Computed values

Formula & Space group & Method & Result \\
\hline
Br6CaRb2Sr & P21/c & r2SCAN+rVV10 & heat of formation -2.2 eV atom⁻¹ \\
C6H16FeN2O6P2 & P-1 & r2SCAN+rVV10 shifted to the HSE06 gap & photon energy hν at the 1 per micron onset of direct absorption 3.41 eV; calculated blueshift of the absorption onset from the bandgap 0.01 eV; photon energy hν at the 10 per micron onset of direct absorption 3.41 eV; direct optical absorption coefficient α at λ = 589 nm 0.00 per μm; limiting efficiency of a 0.5-micrometre-thick solar cell based on the direct absorption spectrum 1.5 % \\
Ba2AgZn4Si3 & P-4m2 & r²SCAN & electric field gradient V_zz at Ba 3.69 ×10²¹ V/m²; electric field gradient asymmetry η at the barium nucleus 0.69; magnitude of the Ba quadrupole coupling constant 21.1 MHz; highest Ba NQR frequency 11.3 MHz; electric field gradient V_zz at Ag 10.1 ×10²¹ V/m²; electric field gradient asymmetry η at the silver nucleus 0.00 \\
Lu6MoSb2 & P-62m & r2SCAN+rVV10 & D(E_F) with spin-orbit interaction 0.27 per eV per atom \\
F7GeLi3 & Cm & r²SCAN & DOS effective mass m_d* of the conduction band 0.87 m_0; conduction-band effective DOS at 300 K 2e+19 per cm³; splitting between the lowest and second-lowest conduction bands 3.61 eV; hole density-of-states effective mass 38 m_0; effective valence band density of states (300 K) 5.9e+21 per cm³; E(VB) − E(VB−1) 0.29 eV \\
AlCrRh2 & P4/mmm & r²SCAN & Rh–Al nearest-neighbor distance 2.60 angstrom; Rh–Cr nearest-neighbor distance 2.60 angstrom \\
Sc11Pd4Ag9 & Cmmm & r²SCAN & partial DOS of Sc 3d states at E_F per eV and Sc atom 0.98; partial DOS of Pd 4d states at E_F per eV and Pd atom 0.093; partial DOS of Ag 4d states at E_F per eV and Ag atom 0.062 \\
Ag2NdSi2 & I4/mmm & r²SCAN & second-order elastic constant C11 173 GPa; second-order elastic constant C12 55.9 GPa; second-order elastic constant C13 72.8 GPa; second-order elastic constant C33 174 GPa; second-order elastic constant C44 75.9 GPa; second-order elastic constant C66 54.3 GPa \\
Cu2IrNi2Zn2 & C2/m & r²SCAN & second-order elastic constant C11 296 GPa; second-order elastic constant C12 160 GPa; second-order elastic constant C13 113 GPa; second-order elastic constant C22 240 GPa; second-order elastic constant C23 153 GPa; second-order elastic constant C33 277 GPa \\
NaCuSnS3 & P21/m & r²SCAN & effective hole mass parallel to b 0.41 m_0 \\
AsAuC2V4 & P-6m2 & r²SCAN & D(E_F) with spin-orbit interaction 0.69 per eV per atom \\
N4O9Ra3Si6 & P3 & r²SCAN & Si–O nearest-neighbor distance 1.60 angstrom; Si–N nearest-neighbor distance 1.74 angstrom; Ra–O nearest-neighbor distance 2.76 angstrom \\
AlNbV & Imma & r²SCAN & G 87.3 GPa; Young modulus 220 GPa; negative ratio of transverse to axial strain 0.26; ρ 6.04 g/cc; bulk modulus under hydrostatic loading 153 GPa; universal anisotropy index A^U 0.56 \\
CrTiF6 & P-1 & r2SCAN+U & electron effective mass along a direction 43° from [001] 1.1 m_0; electron effective mass at 5° from the normal to the bc plane 2.5 m_0 \\
KLiMgO2 & C2/m & r²SCAN & E(VB) − E(VB−1) 0.03 eV \\
K2ThGeTe4 & P2/m & r2SCAN+rVV10 shifted to the HSE06 gap & long-wavelength refractive index 2.87; high-frequency dielectric constant ε_∞ 8.21; refractive index at a wavelength of 589 nm 3.51; birefringence in the long-wavelength limit 0.415; birefringence at a wavelength of 589 nm 0.880; photon energy hν at the 1 per micron onset of direct absorption 2.17 eV \\
N6Rb2Re2Th & C2/m & HSE & calculated smallest direct band-gap energy E_g,dir 2.66 eV; calculated E_g^SOC 2.11 eV; calculated E_g^dir (with SOC) 2.59 eV \\
F4NiRa & Cmc21 & r2SCAN+U shifted to the HSE06 gap & RI at 589 nm (along a) 1.60; refractive index along the b axis at 589 nm 1.58; index of refraction for c-polarized light (589 nm) 1.60 \\
Sc3TiGa4 & Pmma & r²SCAN & mean atoms-in-molecules (AIM) basin volume for Sc 12.1 Å3; mean atoms-in-molecules (AIM) basin volume for Ti 13.5 Å3; mean atoms-in-molecules (AIM) basin volume for Ga 23.4 Å3 \\
CrFe4Rh & F-43m & r²SCAN & site-projected magnetic moment of Cr -3.44 Bohr magnetons; site-projected magnetic moment of Fe 2.75 Bohr magnetons; site-projected magnetic moment of Rh 0.69 Bohr magnetons \\
CsPaSe2 & P21/m & r2SCAN+rVV10 & density of electronic states at ε_F 0.50 per eV per atom \\
BiO6SbTi & P-31c & r²SCAN & mean atoms-in-molecules (AIM) basin volume for Bi 17.9 Å3; mean atoms-in-molecules (AIM) basin volume for Ti 6.8 Å3; mean atoms-in-molecules (AIM) basin volume for Sb 8.9 Å3; mean atoms-in-molecules (AIM) basin volume for O 14.0 Å3 \\
AuLa2Pd3Sn4 & P-4m2 & r²SCAN & volume-normalized absorption cross section of a small nanosphere in water (400–700 nm) 22 μm²/μm³; volume-normalized absorption cross section of a small nanosphere in water (700–1350 nm) 7.4 μm²/μm³ \\
In4PtSc & Cmcm & r²SCAN & imaginary part of the dielectric constant due to interband transitions at 3 eV 17; imaginary part of the dielectric constant due to interband transitions at 5 eV 5.6 \\